First-principles data

With r2SCAN meta-GGA, we obtain for a neutral gallium vacancy defect in TiNbGaC (P63mc, no. 186) (supercell of 32 atoms) a density of states within about 0.4 eV of the Fermi energy of 0.393 states/eV per atom.

Calculations on YSc2Pd4In (R-3m, no. 166) with r2SCAN+rVV10 yield a density of states within about 0.4 eV of the Fermi energy of 0.559 states/eV per atom.

With DFT (PBEsol), we obtain for Co21NiPt2 (Immm, no. 71) a density of states within about 0.4 eV of the Fermi energy of 1.137 states/eV per atom, a near-EF spin polarization of -61.16 %, a maximum site-projected spin moment of 1.744 μB and a mixing enthalpy with respect to Fm-3m Co7Pt and Fm-3m Co7Ni of 0.125 meV/atom.

With HSE06 hybrid DFT, we obtain for a neutral copper vacancy defect in Ni3CuAl4 (Im-3m, no. 229) (supercell of 32 atoms) a density of states within about 0.4 eV of the Fermi energy of 0.275 states/eV per atom.

With HSE06 hybrid DFT, we obtain for aluminum on the arsenic site in Pt5ZnAs (P4/mmm, no. 123) (on 1 of 4 sublattice sites) a density of states within about 0.4 eV of the Fermi energy of 0.410 states/eV per atom.

Calculations on Sc3ZrPd12 (P4/mmm) with DFT (PBEsol) yield a density of states within about 0.4 eV of the Fermi energy of 0.596 states/eV per atom.

Calculations on Sn substituting for As in TaNbCAs (P-3m1) (1 in 8) with HSE06 hybrid DFT yield a density of states within about 0.4 eV of the Fermi energy of 0.271 states/eV per atom.

With r2SCAN+SOC, we obtain for Sc2Pt4ZnSi3 (P-4m2, no. 115) a density of states within about 0.4 eV of the Fermi energy of 0.512 states/eV per atom.

With OFR2, we obtain for the neutral tantalum self-interstitial in Y3Zr3TaN8 (R-3m, no. 166) (supercell of 60 atoms) a density of states within about 0.4 eV of the Fermi energy of 0.208 states/eV per atom.

With revTPSS, we obtain for Mo2STe2Se (Pm, no. 6) a density of states within about 0.4 eV of the Fermi energy of 0.343 states/eV per atom.

With optB88-vdW, we obtain for Y3C (Immm, no. 71) a density of states within about 0.4 eV of the Fermi energy of 1.149 states/eV per atom.

With WC, we obtain for a neutral hafnium vacancy defect in Hf2TiTaN (P4/mmm, no. 123) (supercell of 40 atoms) a density of states within about 0.4 eV of the Fermi energy of 0.820 states/eV per atom.

Calculations on a neutral scandium vacancy defect (next to 12 Fe, 3 Mg and 1 Sc) in MgSc3Fe8 (R3m, no. 160) (supercell of 36 atoms) with DFT (PBEsol) yield a density of states within about 0.4 eV of the Fermi energy of 0.942 states/eV per atom, a near-EF spin polarization of -8.55 %, a total magnetic moment per cell of 33.29 μB and a maximum site-projected spin moment of 1.708 μB.

Calculations on Y8SiTe3Se3 (R-3m, no. 166) with r2SCAN+SOC yield a density of states within about 0.4 eV of the Fermi energy of 0.429 states/eV per atom.

With DFT (PBEsol), we obtain for TiNbC (R3m) a density of states within about 0.4 eV of the Fermi energy of 0.723 states/eV per atom.

Calculations on Sc4GeSe3 (I4/mmm) with vdW-DF-C09 yield a density of states within about 0.4 eV of the Fermi energy of 0.434 states/eV per atom.

With DFT (PBEsol), we obtain for lithium on the platinum site in fct CoPt (on 1 of 16 sublattice sites) a density of states within about 0.4 eV of the Fermi energy of 1.188 states/eV per atom, a near-EF spin polarization of -55.52 %, a total magnetic moment per cell of 35.04 μB and a maximum site-projected spin moment of 1.866 μB.

With r2SCAN meta-GGA, we obtain for Pt2Ga2Al (P-3m1, no. 164) a density of states within about 0.4 eV of the Fermi energy of 0.184 states/eV per atom.

With DFT (PBEsol), we obtain for WMoRuCo5 (Amm2, no. 38) a density of states within about 0.4 eV of the Fermi energy of 0.911 states/eV per atom.

With DFT (PBEsol), we obtain for Nb7C3N4 (P-6m2, no. 187) a density of states within about 0.4 eV of the Fermi energy of 0.452 states/eV per atom.

With GAM, we obtain for titanium on the plutonium site in PuGa6 (P4/nbm, no. 125) (on 1 of 4 sublattice sites) (remark: not the ground state) a density of states within about 0.4 eV of the Fermi energy of 0.941 states/eV per atom, a near-EF spin polarization of 66.70 %, a total magnetic moment per cell of 17.13 μB and a maximum site-projected spin moment of 5.387 μB.

With DFT (PBEsol), we obtain for Al substituting for Zn in Pt2CuZn (P4/mmm) (1 in 8) (remark: doubtful: the average over energy may be far from the value at the Fermi level itself, and can even change the other way) a density of states within about 0.4 eV of the Fermi energy of 0.536 states/eV per atom.

With DFT (PBEsol), we obtain for a neutral sulfur vacancy defect in Eu2O2S (P-3m1, no. 164) (supercell of 30 atoms) a density of states within about 0.4 eV of the Fermi energy of 2.228 states/eV per atom, a near-EF spin polarization of 99.99 %, a total magnetic moment per cell of 74 μB and a maximum site-projected spin moment of 6.157 μB.

Calculations on Ge substituting for Al in hcp Al (P63/mmc) (3.12% Ge) with optB88-vdW yield a density of states within about 0.4 eV of the Fermi energy of 0.412 states/eV per atom.

With DFT (PBEsol), we obtain for ReW2Ni12 (I4/m, no. 87) a density of states within about 0.4 eV of the Fermi energy of 0.976 states/eV per atom, a G_Hill of 115.8 GPa, an E_VRH of 303.8 GPa, an elastic stiffness c11 of 386.9 GPa, an elastic stiffness c12 of 194.5 GPa and an elastic stiffness c13 of 223.7 GPa.

Calculations on Ti2NiSi2 (P4/mbm, no. 127) with HSE06 hybrid DFT yield a density of states within about 0.4 eV of the Fermi energy of 0.367 states/eV per atom, a G_Hill of 113.5 GPa, an E_VRH of 280.5 GPa, an elastic stiffness c11 of 308.8 GPa, an elastic stiffness c12 of 97.62 GPa and an elastic stiffness c13 of 129.1 GPa.

With HSE06 hybrid DFT, we obtain for a neutral H interstitial in PdCu3 (P63/mmc) (24-atom cell) a density of states within about 0.4 eV of the Fermi energy of 0.206 states/eV per atom.

Calculations on Mo6RhPb (Pm-3) with DFT-LDA yield a density of states within about 0.4 eV of the Fermi energy of 0.855 states/eV per atom.

Calculations on bismuth on the vanadium site in Cr3Si-type V3Pt (on 1 of 24 sublattice sites) with r2SCAN meta-GGA yield a density of states within about 0.4 eV of the Fermi energy of 1.063 states/eV per atom.

With r2SCAN+rVV10, we obtain for VMo2TaS8 (Imm2) a density of states within about 0.4 eV of the Fermi energy of 0.155 states/eV per atom, a near-EF spin polarization of -45.47 % and a maximum site-projected spin moment of 1.228 μB.

With DFT (PBEsol), we obtain for a neutral zinc vacancy defect (4-fold site) in La2AgZn3Ga4 (P-4m2, no. 115) (supercell of 30 atoms) a density of states within about 0.4 eV of the Fermi energy of 0.469 states/eV per atom.

Calculations on Zr5CN4 (Immm, no. 71) with DFT (PBEsol) yield a density of states within about 0.4 eV of the Fermi energy of 0.302 states/eV per atom.